barium cobalt germanide BaCo2Ge2 (I4/mmm) by r2SCAN -> formation energy -0.33 eV atom⁻¹